r2SCAN predicts that Ga2NiLa6 (P-62m) has a mean Bader charge (La) of 0.78 e, a mean Bader charge (Ni) of -1.61 e and a mean Bader charge (Ga) of -1.54 e.